1. NdNi₂Si₂ [No. 139]: DFT-PBEsol pressure derivative of the highest zone-centre vibrational frequency 3.66 cm⁻¹ per GPa, mode Grüneisen parameter of the highest-frequency zone-center phonon 1.46, pressure derivative of the highest Raman-active phonon frequency 3.66 cm⁻¹ per GPa, minimum Grüneisen parameter of zone-center modes above 50 cm⁻¹ 1.32, hydrostatic bulk modulus 141 GPa, frequency of the highest optical mode at q = 0 neglecting LO–TO splitting 355 cm^-1